- one C atom on free-standing graphene with a divacancy rebuilt as three pentagons and three heptagons, TS geometry for crossing the membrane: r2SCAN+rVV10 (remark: bonds of the sheet break open; may not be converged; changing places with one of the sheet's atoms may be far easier) deformation energy of the sheet 3.73 eV
- one Sc atom on free-standing pristine monolayer InSe, at the transition state for passing through: r2SCAN+rVV10 deformation energy of the sheet 3.73 eV
- one Fe atom on suspended single-layer 1H-WS2 with one O substituting for S on the upper side, saddle-point geometry for through-sheet diffusion: r2SCAN+rVV10 (remark: the path crosses beside the opening) deformation energy of the sheet 3.87 eV